DFT results

Task: estimate the HSE06 (relaxed in HSE06) + transition-state theory with r2SCAN prefactors result for O interstitial in amorphous In-Ga-O (In:Ga = 1:2) (mean value over the sites) (remark: a learned potential made the glass; not checked against measurements; it may sooner change its charge at most sites; a lower hop is often missed).
Answer: log10(rate/s⁻¹) of O-O bond migration to a new O pair, lowest barrier, q = 0, T = 100 °C -6.8, log10(rate/s⁻¹) of O-O bond migration to a new O pair, lowest barrier, q = 0, T = 250 °C -1.1 and log10(rate/s⁻¹) of O-O bond migration to a new O pair, lowest barrier, q = 0, T = 400 °C 2.1

Q: What does HISS + transition-state theory with r2SCAN prefactors give for a single F-for-O substitution in an amorphous oxide with cation composition In:Ga:Zn = 2:1:2 (mean value over the sites) (remark: a learned potential made the glass; not checked against measurements; a lower hop is often missed; one hop doesn't show how mobile it is)?
A: The log10 of the F hopping rate in s⁻¹ over the lowest barrier, charge state +1, at 100 °C is -8.2, the log10 of the F hopping rate in s⁻¹ over the lowest barrier, charge state +1, at 250 °C is -2.1 and the log10 of the F hopping rate in s⁻¹ over the lowest barrier, charge state +1, at 400 °C is 1.3.

Task: estimate the DD-PBE0 + transition-state theory with r2SCAN prefactors result for oxygen vacancy in amorphous In–W–O (In:W = 14:1) (mean value over the sites) (remark: a learned potential made the glass; not checked against measurements; only 8 of 24 sites gave a value; in r2SCAN it would probably ionise first at most sites; a larger cell would probably lower r2SCAN's barrier at most sites).
Answer: log₁₀ Γ_v (Γ_v in s⁻¹), minimum-barrier vacancy hop, charge 0, T = 100 °C -11.1, log₁₀ Γ_v (Γ_v in s⁻¹), minimum-barrier vacancy hop, charge 0, T = 250 °C -4.0 and log₁₀ Γ_v (Γ_v in s⁻¹), minimum-barrier vacancy hop, charge 0, T = 400 °C -0.1

Q: What does HSE06 + transition-state theory with r2SCAN prefactors give for H_i defect in amorphous In-Ga-Zn oxide, cation ratio In:Ga:Zn = 3:1:1 (mean value over the sites) (remark: a learned potential made the glass; not checked against measurements; in r2SCAN it would probably ionise first at some sites; leaves out hops that are too fast for the theory, which lowers the mean)?
A: The common logarithm of the jump frequency in s⁻¹ for the lowest-barrier H migration step among metal cations, charge state -1, at 250 °C is 5.7 and the common logarithm of the jump frequency in s⁻¹ for the lowest-barrier H migration step among metal cations, charge state -1, at 400 °C is 7.4.

Task: estimate the r2SCAN + transition-state theory result for an O vacancy holding one H in amorphous In-Ga-Mg oxide (In:Ga:Mg = 1:1:1) (mean over sites) (remark: a learned potential made the glass; not checked against measurements).
Answer: common logarithm of the jump frequency in s⁻¹ for the lowest-barrier H migration step among metal cations, charge state +1, at 100 °C -9.2, common logarithm of the jump frequency in s⁻¹ for the lowest-barrier H migration step among metal cations, charge state +1, at 250 °C -2.7 and common logarithm of the jump frequency in s⁻¹ for the lowest-barrier H migration step among metal cations, charge state +1, at 400 °C 0.9

Q: What does HSE06 + transition-state theory with r2SCAN prefactors give for F_O in amorphous In-Zn oxide (In:Zn = 1:5) (mean value over the sites) (remark: a learned potential made the glass; not checked against measurements; a lower hop is often missed; one hop doesn't show how mobile it is)?
A: The log10 of the F hopping rate in s⁻¹ over the lowest barrier, charge state +1, at 100 °C is -9.1, the log10 of the F hopping rate in s⁻¹ over the lowest barrier, charge state +1, at 250 °C is -2.8 and the log10 of the F hopping rate in s⁻¹ over the lowest barrier, charge state +1, at 400 °C is 0.7.

Q: What does HISS + transition-state theory with r2SCAN prefactors give for oxygen vacancy (V_O) in amorphous indium silicon zinc oxide with In:Si:Zn = 3:1:2 (mean value over the sites) (remark: a learned potential made the glass; not checked against measurements; in r2SCAN it would probably ionise first at most sites; a larger cell would probably lower r2SCAN's barrier at most sites)?
A: The log₁₀ Γ_v (Γ_v in s⁻¹), minimum-barrier vacancy hop, charge 0, T = 100 °C is -12.9, the log₁₀ Γ_v (Γ_v in s⁻¹), minimum-barrier vacancy hop, charge 0, T = 250 °C is -5.2 and the log₁₀ Γ_v (Γ_v in s⁻¹), minimum-barrier vacancy hop, charge 0, T = 400 °C is -1.0.

Q: What does DD-PBE0 + transition-state theory with r2SCAN prefactors give for oxygen vacancy in amorphous In–Al–O (In:Al = 2:1) (mean value over the sites) (remark: a learned potential made the glass; not checked against measurements; in r2SCAN it would probably ionise first at most sites; a larger cell would probably lower r2SCAN's barrier at most sites)?
A: The log₁₀ Γ_v (Γ_v in s⁻¹), minimum-barrier vacancy hop, charge 0, T = 100 °C is -7.9, the log₁₀ Γ_v (Γ_v in s⁻¹), minimum-barrier vacancy hop, charge 0, T = 250 °C is -1.8 and the log₁₀ Γ_v (Γ_v in s⁻¹), minimum-barrier vacancy hop, charge 0, T = 400 °C is 1.6.

Task: estimate the HSE06 (relaxed in HSE06) + transition-state theory with r2SCAN prefactors result for an O vacancy in amorphous In-Sn-Zn oxide (In:Sn:Zn = 1:1:1) (mean over sites) (remark: a learned potential made the glass; not checked against measurements).
Answer: log₁₀ Γ_v (Γ_v in s⁻¹), minimum-barrier vacancy hop, charge +2, T = 100 °C 5.0, log₁₀ Γ_v (Γ_v in s⁻¹), minimum-barrier vacancy hop, charge +2, T = 250 °C 7.3 and log₁₀ Γ_v (Γ_v in s⁻¹), minimum-barrier vacancy hop, charge +2, T = 400 °C 8.5

Q: What does DD-PBE0 + transition-state theory with r2SCAN prefactors give for H_O (one H in an O vacancy) in amorphous In₂O₃, modelled in 150-atom cells (mean value over the sites) (remark: a learned potential made the glass; not checked against measurements; only 5 of 12 sites gave a value; in r2SCAN it would probably ionise first at some sites)?
A: The log10 hopping rate [s⁻¹], metal-bound H to OH, lowest-E_a hop, charge state +1, 100 °C is 0.1, the log10 hopping rate [s⁻¹], metal-bound H to OH, lowest-E_a hop, charge state +1, 250 °C is 3.9 and the log10 hopping rate [s⁻¹], metal-bound H to OH, lowest-E_a hop, charge state +1, 400 °C is 6.0.

Q: What does HSE06 (relaxed in HSE06) + transition-state theory with r2SCAN prefactors give for O_i defect in amorphous In-Ga-Zn oxide, cation ratio In:Ga:Zn = 3:1:2 (mean value over the sites) (remark: a learned potential made the glass; not checked against measurements; it may sooner change its charge at some sites; a lower hop is often missed; leaves out hops that are too fast for the theory, which lowers the mean)?
A: The log10 k_hop for the excess oxide ion by its lowest-barrier hop, k in s⁻¹, q = -2, 100 °C is 3.5, the log10 k_hop for the excess oxide ion by its lowest-barrier hop, k in s⁻¹, q = -2, 250 °C is 6.1 and the log10 k_hop for the excess oxide ion by its lowest-barrier hop, k in s⁻¹, q = -2, 400 °C is 7.6.

Q: What does r2SCAN + transition-state theory give for amorphous InGaZnO₄ containing an O_i defect (mean value over the sites) (remark: a learned potential made the glass; not checked against measurements; it may sooner change its charge at most sites; a lower hop is often missed)?
A: The log10(rate/s⁻¹) of O-O bond migration to a new O pair, lowest barrier, q = 0, T = 100 °C is 0.7, the log10(rate/s⁻¹) of O-O bond migration to a new O pair, lowest barrier, q = 0, T = 250 °C is 4.2 and the log10(rate/s⁻¹) of O-O bond migration to a new O pair, lowest barrier, q = 0, T = 400 °C is 6.1.

Q: What does HISS + transition-state theory with r2SCAN prefactors give for O interstitial in amorphous Ga-Zn-O (Ga:Zn = 1:2) (mean value over the sites) (remark: a learned potential made the glass; not checked against measurements; it may sooner change its charge at some sites; a lower hop is often missed)?
A: The log10 k_hop for the excess oxide ion by its lowest-barrier hop, k in s⁻¹, q = -2, 100 °C is 0.7, the log10 k_hop for the excess oxide ion by its lowest-barrier hop, k in s⁻¹, q = -2, 250 °C is 4.2 and the log10 k_hop for the excess oxide ion by its lowest-barrier hop, k in s⁻¹, q = -2, 400 °C is 6.2.

Q: What does r2SCAN + transition-state theory give for an O vacancy holding one H in amorphous In-Ga oxide (In:Ga = 1:1) (mean over sites) (remark: a learned potential made the glass; not checked against measurements; in r2SCAN it would probably ionise first at some sites)?
A: The common logarithm of the jump frequency in s⁻¹ for the lowest-barrier H migration step among metal cations, charge state +1, at 100 °C is -6.8 and the common logarithm of the jump frequency in s⁻¹ for the lowest-barrier H migration step among metal cations, charge state +1, at 250 °C is -1.0.

Task: estimate the DD-PBE0 + transition-state theory with r2SCAN prefactors result for O interstitial in amorphous In-Ga-O (In:Ga = 3:1) (mean value over the sites) (remark: a learned potential made the glass; not checked against measurements; it may sooner change its charge at most sites; a lower hop is often missed).
Answer: log10(rate/s⁻¹) of O-O bond migration to a new O pair, lowest barrier, q = 0, T = 100 °C -6.3, log10(rate/s⁻¹) of O-O bond migration to a new O pair, lowest barrier, q = 0, T = 250 °C -0.6 and log10(rate/s⁻¹) of O-O bond migration to a new O pair, lowest barrier, q = 0, T = 400 °C 2.5

Task: estimate the HSE06 (relaxed in HSE06) + transition-state theory with r2SCAN prefactors result for an O vacancy in amorphous In-Hf-Zn oxide (In:Hf:Zn = 3:1:2) (mean over sites) (remark: a learned potential made the glass; not checked against measurements; leaves out hops that are too fast for the theory, which lowers the mean).
Answer: log₁₀ Γ_v (Γ_v in s⁻¹), minimum-barrier vacancy hop, charge +2, T = 250 °C 7.4 and log₁₀ Γ_v (Γ_v in s⁻¹), minimum-barrier vacancy hop, charge +2, T = 400 °C 8.6